Within r²SCAN+rVV10, the reaction Zr(HCOO)3* + F* + HCOOH(g) → Zr(HCOO)4* + HF(g) at a top Zr atom (originally bonded to 6 F) on β-ZrF4 (-111) facet (surface unit cell of 1.80 nm²) (remark: not checked against measurements; a state may be metastable) is found to have a ΔE_rxn for the ligand-uptake step of 0.19 eV. Within HSE06-D3(BJ)//r²SCAN+rVV10, the reaction Hf* + CO(g) → Hf(CO)* at a top Hf atom (originally bonded to 6 F) on amorphous HfOF2 (surface unit cell of 1.39 nm²) (remark: not checked against measurements; a state may be metastable; one site of one small amorphous model) is found to have a ΔE_rxn for the ligand-uptake step of -0.34 eV. Within RPBE//r²SCAN+rVV10, the reaction Ga(OCH3)* + Cl* + CH3OH(g) → Ga(OCH3)2* + HCl(g) at a top Ga atom (originally bonded to 3 N and 2 Cl) on GaN(0001) with Cl at three quarters of a monolayer relative to the top Ga layer (surface unit cell of 1.05 nm²) (remark: not checked against measurements; a state may be metastable; the polar slab has an unscreened field) is found to have a ΔE_rxn for the ligand-uptake step of 0.39 eV. Within ωB97M-V//r²SCAN+rVV10, the reaction Hf(NMe2)2* + F* + HNMe2(g) → Hf(NMe2)3* + HF(g) at a top Hf atom (originally bonded to 6 F) on amorphous HfF4 (surface unit cell of 1.39 nm²) (remark: not checked against measurements; a state may be metastable; one site of one small amorphous model) is found to have a ΔE_rxn for the ligand-uptake step of 1.05 eV. Within rev-vdW-DF2//r²SCAN+rVV10, the reaction Zr(acac)2* + F* + Hacac(g) → Zr(acac)3* + HF(g) at a top Zr atom (originally bonded to 6 F; already out on the surface, 6.4 Å from its lattice site) on m-ZrO2(-111) fluorinated to 18.0 F per nm² (restructured surface, 1.33 nm² supercell) (remark: not checked against measurements; crowded by its periodic images; the surface has many rebuilt forms, and lower ones may exist; the surface is metastable, as it has a lower form) is found to have a ΔE_rxn for the ligand-uptake step of 0.07 eV. The reaction Pb* + F* + Ga(NMe2)3(g) → Pb(NMe2)* + GaF(NMe2)2(g) at a top Pb atom (originally bonded to 7 F) on β-PbF2 (111) facet (surface unit cell of 1.35 nm²) was studied in HSE06-D3(BJ)//r²SCAN+rVV10 (remark: not checked against measurements; may include a rearrangement of the surface), where its ΔE_rxn for the ligand-uptake step equals 0.83 eV. Within RPBE//r²SCAN+rVV10, the reaction Y(dmae)2* + Hdmae(g) → Y(dmae)3* + H* (on O) (dmae = 2-dimethylaminoethoxide) at a top Y atom (originally bonded to 5 O) on adsorbate-free Y2O3(111) (bixbyite) (surface unit cell of 1.94 nm²) (remark: not checked against measurements; a state may be metastable) is found to have a ΔE_rxn for the ligand-uptake step of -0.20 eV. The reaction NiH* + F* + SiH4(g) → NiH2* + SiH3F(g) at a top Ni atom (originally bonded to 5 F) on NiF2(110) (surface unit cell of 1.20 nm²) was studied in RPBE//r²SCAN+rVV10 (remark: not checked against measurements), where its ΔE_rxn for the ligand-uptake step equals -0.48 eV. Within RPBE//r²SCAN+rVV10, the reaction HfH2* + F* + SiH4(g) → HfH3* + SiH3F(g) at the added Hf atom (originally bonded to 6 F) on HfF4(100) with one added HfF4 unit (1.52 nm² cell) (remark: not checked against measurements) is found to have a ΔE_rxn for the ligand-uptake step of 0.73 eV. Within HSE06-D3(BJ)//r²SCAN+rVV10, the reaction Ga(C2H5)2* + F* + C2H6(g) → Ga(C2H5)3* + HF(g) at a top Ga atom (originally bonded to 6 F) on GaF3(01-12) (6-fold coordinated site) (surface unit cell of 2.01 nm²) (remark: not checked against measurements; a state may be metastable) is found to have a ΔE_rxn for the ligand-uptake step of 1.14 eV. Within rev-vdW-DF2//r²SCAN+rVV10, the reaction AlBr* + F* + SiBr4(g) → AlBr2* + SiFBr3(g) at a top Al atom (originally bonded to 5 F) on α-phase AlF3(11-20) (surface unit cell of 1.39 nm²) (remark: not checked against measurements; a state may be metastable) is found to have a ΔE_rxn for the ligand-uptake step of 0.33 eV. The reaction Ca* + F* + CH3OH(g) → Ca(OCH3)* + HF(g) at a top Ca atom (originally bonded to 7 F) on CaF2(111) (surface unit cell of 1.52 nm²) was studied in r²SCAN+rVV10 (remark: not checked against measurements), where its ΔE_rxn for the ligand-uptake step equals 0.82 eV. The reaction Sn* + F* + Zn(C2H5)2(g) → Sn(C2H5)* + ZnF(C2H5)(g) at a top Sn atom (originally bonded to 5 O and 1 F) on fluorine-terminated rutile SnO2(110) at 9.3 F nm⁻² (surface unit cell of 1.29 nm²) was studied in r²SCAN+rVV10 (remark: not checked against measurements; a state may be metastable; sensitive to the slab's thickness), where its ΔE_rxn for the ligand-uptake step equals -0.86 eV. Within r²SCAN+rVV10, the reaction Sc(OH)* + F* + H2O(g) → Sc(OH)2* + HF(g) at a top Sc atom (originally bonded to 5 F) on fivefold site of ScF3(100) (surface unit cell of 1.62 nm²) (remark: not checked against measurements; includes a rearrangement of the surface) is found to have a ΔE_rxn for the ligand-uptake step of 0.50 eV. The reaction La(NH2)* + Cl* + NH3(g) → La(NH2)2* + HCl(g) at a top La atom (originally bonded to 8 Cl) on LaCl3(10-10) (1.96 nm² cell) was studied in rev-vdW-DF2//r²SCAN+rVV10 (remark: not checked against measurements), where its ΔE_rxn for the ligand-uptake step equals 1.27 eV. The reaction Mg(acnac)* + Cl* + Hacnac(g) → Mg(acnac)2* + HCl(g) (acnac = 4-iminopent-2-en-2-olate) at a top Mg atom (originally bonded to 5 Cl) on MgCl2(10-14) (surface unit cell of 1.56 nm²) was studied in rev-vdW-DF2//r²SCAN+rVV10 (remark: not checked against measurements), where its ΔE_rxn for the ligand-uptake step equals 0.21 eV.